Calculated properties

| formula | case | theory | shortest adsorbate-to-substrate Cl–Co bond distance [angstrom] | shortest adsorbate-to-substrate Si–Co bond distance [angstrom] | nearest-neighbour distance from adsorbate Si to surface Si [angstrom] | shortest adsorbate-to-substrate H–Co bond distance [angstrom] | d_Cl–Si of the adsorbed species [angstrom] | d_Si–H of the adsorbed species [angstrom] |
|---|---|---|---|---|---|---|---|---|
| SiHCl2 on Si-terminated CoSi2(111) with 5.4 Co atoms per nm² preadsorbed | lateral cell area: 1.12 nm² | rev-vdW-DF2 | 2.33 | 2.24 | 2.79 | 1.61 | 2.22 | 1.69 |